Simulation summary

ordered Cd0.5Hg0.5S0.5Se0.5 (space group Pmn21) was studied in LDA, where its atomic volume equals 26 A^3/atom.